DFT results

[BEEF-vdW on rescaled rev-vdW-DF2 geometries] N-terminated (101̄1) surface of epsilon-phase TaN containing one Mg-on-Ta point defect at a depth of 0.6 Å (remark: the same calculation in rev-vdW-DF2 missed its lab check on pure metals): substitutional energy of Mg at the Ta site (μ_Mg and μ_Ta from the pure solids) = -0.25 eV, impurity segregation energy, E(this site) − E(same site type 3.7 Å deep) = -1.34 eV